First-principles data

[HSE06 on r2SCAN+rVV10 geometries] HfS2 (P-3m1) with N on 5.56% of the S sites (1.7×10²¹ cm⁻³), bulk layered crystal, periodic array of neutral dopants, at the undoped r2SCAN+rVV10 lattice, no spin-orbit coupling (remark: this method missed its lab check): theoretical change in the band gap (undoped host with as many holes in jellium) = -0.019 eV, optical effective mass (undoped host with as many holes in jellium) = 0.796 m_e, unscreened plasma energy (undoped host with as many holes in jellium) = 1.69 eV
[r²SCAN] interphase-boundary diffusion of Si along coincidence-matched Rh(111)/Al-terminated α-Al₂O₃(0001), surface cell ratio 3:1, misorientation 30°, ε1 = -2.2% and ε2 = -2.2% in Al₂O₃ (remark: this method missed its lab check; an idealized interface; the cell's two interfaces act on each other across the thin layer): activation energy including any defect formation (along [-101]) = 2.15 eV, activation energy including any defect formation (along [1-21]) = 2.15 eV, activation energy in the easiest direction minus the bulk's = -0.70 eV, activation energy in the easiest direction minus the bulk's, plus the segregation energy = -1.13 eV
[r2SCAN+rVV10//rev-vdW-DF2] reaction Ni(tmeda)(CH3)Cl* → Ni(tmeda)Cl* + CH3* on Al-terminated Ni2Al3(10-11), tmeda: tetramethylethylenediamine (remark: this method puts whole depositions too far uphill; a bond is so stretched that an adsorbate may be little more than its pieces): reaction energy (each species adsorbed separately) = -0.84 eV
[HSE06+D3(BJ)] O vacancy in the near-interface region of amorphous Al₂O₃ on a single MoS₂ layer, 2.1 Å into the amorphous Al2O3 from interface 1, total charge 0, reaction: the O vacancy + H2 → 2 H on its cations (remark: one path at one site in one model; may include a change elsewhere in the stack; not checked against measurements): forward barrier = 0.55 eV, reverse barrier = 1.53 eV, reaction energy (final less initial state) = -0.98 eV